DFT results

* c-boron nitride, Ga_B, electrically neutral, 1x10^20 defects/cc: HSE06 (partly with r2SCAN force constants) + T-matrix and Boltzmann transport (remark: the same calculation in r2SCAN missed its lab check) lattice thermal conductivity at 300 K with defect scattering from the mass difference only 382 W m⁻¹ K⁻¹, lattice thermal conductivity at 300 K with defect scattering from force-constant changes only 608 W m⁻¹ K⁻¹
* MgO(100) (clean surface), surface Mg atom (bonded to 5 O, and to Cl of the adsorbate; level with the adsorbate-free surface's top heavy atom; one of 2 alike) beside intact adsorbed AlCl3, adsorbed at a surface density of 0.71 × 10¹⁴ per cm²: r2SCAN+rVV10 d_min(Mg–O) 2.02 angstrom, longest Mg–O bond 2.26 angstrom, interatomic distance of the Mg-Cl bond (substrate to adsorbate) 2.67 angstrom
* bare Mo(110), reaction Ru(tmm)(CO)3 → C7H5O3Ru* + H* (by C-H scission; Ru(tmm)(CO)3 = tricarbonyl(trimethylenemethane)ruthenium) at a full inhibitor layer of acetic acid (bound by AcOH → C2H3O* + O* + ½ H2; 3.9 per nm²), less one molecule per cell,, 1.54 nm² cell: optB88-vdW//r2SCAN+rVV10 (remark: not checked against measurements) ETS relative to the separated reactants 0.49 eV, activation energy Ea referenced to the adsorbed state 0.99 eV, ΔETS = ETS(with inhibitor) − ETS(without inhibitor), best site on each surface 4.78 eV
* wurtzite indium nitride (P6₃mc, no. 186), Al_In, each chemical potential set to the energy per atom of the pure element: rev-vdW-DF2 with HSE06 band edges (remark: an unsure finite-size correction; not checked against measurements) defect formation energy at mid-gap -2.82 eV, ground-state defect charge for EF − EV = Eg/2 0.00 e
* HfO₂ (hafnium oxide), primary knock-on oxygen atom, monoclinic baddeleyite structure, axes a < b < c, β = 99°, bonded to 4 Hf, 192-atom cell at 0 K, kicked about 3° off the line of one of its bonds, towards that neighbour, 3° from pointing at a bonded neighbour, 53° from the c axis, on a line that passes 0.1 Å from the Hf atom 2.1 Å ahead, one trajectory after a recoil of 35.7 eV: r2SCAN molecular dynamics (remark: the pseudopotentials are a few % off in the closest collision) E_kin of the PKA at 2.71 fs 30.72 eV, E_kin of the PKA at 3.81 fs 22.47 eV, E_kin of the PKA at 5.58 fs 2.66 eV, E_kin of the PKA at 8.49 fs 16.21 eV, E_kin of the PKA at 12.57 fs 25.32 eV, E_kin of the PKA at 18.44 fs 19.62 eV
* β-Si₃N₄(0001) passivated by 6.0 NH₂ and 6.0 NH per nm², etch step (*N)2(*NH)SiF + H2O(g) + H2O(g) → (*N)2SiF(OH)···*NH2 + H2O(g) (H2O adding across the Si-N back bond (to *NH), with a second H2O as the proton's relay), lateral cell area of 1.50 nm²: r2SCAN+rVV10 r(Si-O) at the TS, bond formed 2.54 angstrom, r(O-H) at the TS, bond formed 1.06 angstrom, r(N-H) at the TS, bond formed 1.03 angstrom, O-H interatomic distance at the saddle point, shorter of two bonds the reaction breaks 1.44 angstrom, O–H distance at the saddle point, longer of two bonds broken by the reaction 2.34 angstrom, ν_imag of the transition state (lower bound) 130 cm-1
* Sc₂O₃ (amorphous), reaction Sc-O + H2O → Sc-OH + H-O of one molecule with one Sc-O bond, for one 2.04 Å Sc–O linkage taken as typical, its attacked Sc having 5 bonds to O and its outgoing O bridging 4 Sc at 88°, 89° and 134° to the linkage: r2SCAN+rVV10 (remark: a learned potential made the glass; other bonds change too; the molecule falls apart with no barrier; the attacked bond doesn't fully break) zero-point contribution to the energy of reaction (referenced to the isolated molecule and pristine glass) 0.11 eV
* amorphous In-Zn-O with In:Zn = 2:1, Zn atom (bonded to 4 O at 1.96 to 2.05 Å), no defects, quench #2: HSE06 on r2SCAN geometries (remark: such values missed their lab check; a learned potential made the glass) zinc-67 quadrupolar coupling C_Q 9.2 MHz
* bixbyite indium oxide, v_In, charge 0, spin 1/2, on the In site with 6 O at a mean 2.19 Å, about C2 symmetry, nucleus: In with 5 O at 2.09 to 2.19 Å, 2.51 Å from the atom with the most spin, mean of 2 alike: r2SCAN on HSE06 geometries CQ(¹¹⁵In) 278 MHz, net spin within the atom's Voronoi cell -0.001 electrons
* AlCl₄ on the mixed aluminum/scandium-terminated Al₃Sc (111) surface: r2SCAN+rVV10//rev-vdW-DF2 (remark: the same calculation in rev-vdW-DF2 missed its lab check; some starts fell apart, so it may be short-lived) ΔEf (vs. Al(s), HCl(g), H₂(g)) -6.12 eV
* bare Rh(111) slab, surface Rh atom (bonded to H and 9 Rh, and to B of the adsorbate; 0.1 Å above the adsorbate-free surface's top heavy atom; one of 3 alike) beside intact adsorbed BH3, adsorbed at a surface density of 1.01 × 10¹⁴ per cm²: RPBE ΔSCF on r2SCAN+rVV10 geometries (remark: its lab check passed, but had no case like this) Fermi-referenced Rh 3d5/2 XPS binding energy calibrated to a single measured peak 307.15 eV, Rh 3d5/2 core-level shift with respect to the substrate line -0.07 eV
* Si (silicon) (Fd3̄m, no. 227), Cr interstitial at the perfect screw dislocation, Burgers vector 1/2⟨110⟩, line along ⟨110⟩, core structure: glide set, reconstructed with a double period, one defect per 15.4 Å of line: dielectric-dependent r2SCAN hybrid on r2SCAN geometries (remark: the same calculation in r2SCAN missed its lab check; the clean core has a lower form, which was corrected for) segregation energy to the dislocation for charge state +1, sign chosen so that positive means attraction 0.72 eV
* beta-gallium oxide, Cr_Ga, charge +2, spin 1/2, on the Ga site with 4 O at a mean 1.84 Å, about Cs symmetry, nucleus: Ga with 4 O at 1.82 to 1.92 Å, 3.06 Å from the atom with the most spin, mean of 2 alike: HSE06 hybrid DFT ⁶⁹Ga quadrupolar coupling constant CQ 36.4 MHz, electric field gradient asymmetry parameter 0.61, net spin within the atom's Voronoi cell 0.005 electrons, s-projected spin magnetization within the atom's PAW sphere 0.002 electrons, spin-up minus spin-down p occupation in the atom's PAW sphere 0.004 electrons, atomic d spin population ρd (PAW sphere) 0.001 electrons
* Cl-covered Cu(110) at a coverage of 11.2 Cl atoms/nm², starting from the clean surface, removal of one surface atom as CuCl2(g), lateral cell area of 0.72 nm²: rev-vdW-DF2//r2SCAN+rVV10 (remark: not checked against measurements; a rebuilt layer, which a real surface needn't reach; an upper bound) energy of removal at the most favourable site found, using surface ligands where any are needed 1.14 eV
* low-cristobalite SiO₂(101) with 4.9 single silanol groups per square nanometre, reaction O-Zr(NMe2)3* → O-Zr(NMe2)(NMeCH2)* + HNMe2 (hydrogen transfer between ligands; following O-H* + Zr(NMe2)4 → O-Zr(NMe2)3* + HNMe2; the grafted Zr is bonded to one O and one OH of the surface), 1.63 nm² slab cell: r2SCAN+rVV10 ΔZPE‡ -0.12 eV
* gaseous Bi(OMe)2⁺, singlet, cation of: dimethoxobismuth: ωB97X-D3(BJ) zero-point energy 2.283 eV